{"compound": "TiIrCoGe", "space_group": "I-4m2", "system": "[001] axis strained uniaxially by -1%", "method": "PET-OMat-S (machine-learned potential)", "lowest optical phonon frequency at Γ (imaginary shown as negative) [cm^-1]": 108.2}